Computed values

At the r²SCAN level, Cu_Mo substitution at the coincidence-site-lattice interface between tetragonal MoSi2(110) and bcc Ta(110) (substitution on the most open Mo site at one solute atom per 1.06 nm², 3:7 surface-cell supercell, twisted 24.7°, Ta strained by 1.4% and -3.1%) (remark: not checked against measurements; an idealized interface, with no sites tried inside the Ta) shows a ΔE_seg from a substitutional site in bulk MoSi2 (negative = attractive) of -1.68 eV.
According to r²SCAN, tetragonal MoSi2(110) ∥ 3C-SiC(111) (Si-terminated) coincidence interface with Ti on an Mo site (solute occupying an Mo site 1.3 Å from the interface plane, one per 0.71 nm², surface cells matched 4:9, rotated by 0.1°, SiC strained -2% and -2.3%) (remark: not checked against measurements; an idealized interface, with no sites tried inside the SiC) has a ΔE_seg from a substitutional site in bulk MoSi2 (negative = attractive) of -0.14 eV.